First-principles data

## Ca3Cu7ZnAg (space group R-3m)
PET-OMAD-S (machine-learned potential) results
cell volume per atom: 16 Å³ per atom

## Ir3Co (space group R-3m), (11-20) surface, 5.4 Å film
BEEF-vdW results
density of states within about 0.2 eV of the Fermi energy: 1.395 states/eV per atom
DOS spin polarization near EF: 0.20 %
highest spin magnetic moment among all atomic sites: 1.796 μB

## YScCS (space group R3m), (11-20) surface, 3.6 Å film
r²SCAN results
VBM depth below vacuum: 3.6 eV

## RuCo4Si5 (space group P4/mmm)
PET-OMat-S (machine-learned potential) results
lowest zone-centre optic mode frequency (negative when imaginary): 70.15 cm-1

## ordered AlP0.25As0.25Sb0.5 (space group Amm2)
r²SCAN results
harmonic mean of the directional hole effective masses: 0.241 m0
modulus of rigidity (Hill average): 39.15 GPa
modulus of elasticity (Hill average): 98.36 GPa
Poisson's ratio νH in the Hill approximation: 0.256
calculated Vickers hardness (empirical relation): 5.912 GPa
longitudinal wave velocity of the polycrystalline aggregate: 5.649 km s⁻¹

## (110)-oriented Ag3Cu7 surface (space group P4/mmm), t_film = 6.0 Å
HSE12s results
remark: doubtful: it includes the strain energy of another functional's geometry
surface energy: 1.1 J m⁻²

## Ta5Si3 (space group Fmmm), substitutional gold impurity at the silicon site (AuSi) (10-fold site), 1 out of 12
r²SCAN results
density of states within about 0.4 eV of the Fermi energy: 0.294 states/eV per atom

## Mg2Ga (space group P-62m)
HSE03 results
density of states within about 0.4 eV of the Fermi energy: 0.295 states/eV per atom

## chalcopyrite CdGeP2, substitutional calcium impurity at the cadmium site (CaCd), 1 out of 8
optPBE-vdW results
ΔE_sub: -1.2 eV

## MgAgCu (space group P4/nmm), substitutional gold impurity at the copper site (AuCu), 1 out of 8
r²SCAN results
density of states within about 0.4 eV of the Fermi energy: 0.286 states/eV per atom

## NbTe2, 2D sheet
r²SCAN results
a-axis length: 3.713 Å
thickness d from the bottommost to the topmost atom: 3.637 Å

## SnSb2Te4 (space group R-3m), Nb substituting for Sb, 1 in 8
HSE06 results
calculated HOMO-LUMO gap: 0.000 eV
M_tot per cell: 2 μB
highest spin magnetic moment among all atomic sites: 1.572 μB

## chalcopyrite AgGaSe2, substitutional rhodium impurity at the silver site (RhAg), 1 out of 8
r²SCAN results
remark: doubtful
M_tot per cell: 0.148 μB
highest spin magnetic moment among all atomic sites: 0.104 μB

## HgCN2 (space group P21/c), Bi substituting for Hg, 1 in 8
rVV10 results
remark: doubtful: a label or description may not fit the structure that was computed
mean distance between the dopant and its 2 nearest neighbours: 2.384 Å

## MoSSe (space group Pnnm), 2D sheet, 3 layers thick
HSE06+D3 results
calculated Eg (direct): 2.030 eV

## HfZrPt2AlBi (space group I-4)
HSE06 results
remark: doubtful: it includes the strain energy of another functional's geometry
enthalpy of mixing ΔH_mix from the I-42d end members Zr2Pt2AlBi and Hf2Pt2AlBi: -0.215 meV atom⁻¹